Calculated properties

With transition-state theory on ωB97M-V//r2SCAN+rVV10, we obtain for the reaction O-H* + HfCp2Cl2 → O-Hf(C5H5)2Cl* + HCl (HfCp2Cl2 = dichlorobis(cyclopentadienyl)hafnium) at a full inhibitor layer of bis(dimethylamino)dimethylsilane (bound by SiMe2(NMe2)2 + H* → SiC4H12N* + C2H7N; 2.1 per nm²) on amorphous SiO₂ with 4.1 OH per 100 Å² of surface (1.45 nm² cell, gas at 10 Pa) (remark: not checked against measurements; an unconfirmed saddle; one patch of a glass that a learned potential made; the slab has a lower form; with estimated vibrations) a common logarithm of the net per-site reaction rate in s⁻¹ at 150 °C, competition from other reactions ignored of -10.2, a common logarithm of the net per-site reaction rate in s⁻¹ at 250 °C, competition from other reactions ignored of -8.9 and a common logarithm of the net per-site reaction rate in s⁻¹ at 350 °C, competition from other reactions ignored of -7.9.